DFT results

At the r2SCAN+SOC level, the (001) surface of Nb2WMo6 in C2/m (9.8 Å film) shows a computed electronic band gap of 0.00 eV.

According to DFT (PBEsol), a TaO(110) slab in Pm3̄m, No. 221 (15.8 Å film) has a density of states within about 0.2 eV of the Fermi energy of 0.449 states/eV per atom.